Formula	System	Functional	Remark	Result
low-density a-InGaZnO4 model with ρ = 5.53 g·cm⁻³	Ga atom (bonded to 4 O; 2.60 Å from the defect) at interstitial H (charge -1; as a hydroxyl; nearest metals In at 2.5 Å, Ga at 2.5 Å, Ga at 2.6 Å, Zn at 2.6 Å and In at 3.1 Å)	HSE06 on r2SCAN geometries	such values missed their lab check; a learned potential made the glass; metals trap two of the electrons, and in HSE06 such forms are almost never as stable as charge +1; includes a lasting rearrangement of the glass	⁷¹Ga quadrupolar coupling constant C_Q -16.6 MHz
the reaction CHCC* + O* → CCC* + OH* on Mo(111)	-	r2SCAN+rVV10//rev-vdW-DF2	not checked against measurements	reaction energy E_rxn, non-interacting separate adsorbates 1.19 eV
gas-phase formation of AlHCl2 and Al(CH3)2Cl from AlCl3 and AlH(CH3)2 via ligand exchange	-	ωB97X-D3(BJ)	-	first reactant's reacting Al–Cl bond length 2.07 Å; Mayer bond index for the Al-Cl bond that reacts in the first reactant 1.27; q_Hirshfeld(Al) in the first reactant 0.54 e; r(Al-H) for the reacting bond of reactant 2 1.59 Å; second-reactant Mayer bond order for the Al–H bond that undergoes reaction 0.94; Al Hirshfeld charge (reactant 2) 0.55 e
WCl5 on the bare CoSi2(111) surface, terminated by a complete Si-Co-Si trilayer	adsorbed as the whole molecule, 0.91 per square nanometre	r2SCAN+rVV10	at best metastable, as a reacted form is lower in r2SCAN+rVV10	surface distortion energy 0.34 eV; distortion energy of the adsorbate, E_dist,ads 2.62 eV; adsorbate-surface interaction energy E_int at the adsorbed geometry -5.37 eV; change in nonlocal dispersion energy on adsorption -0.73 eV; adsorption ΔZPE 0.02 eV; highest harmonic wavenumber of the adsorbate 439 cm-1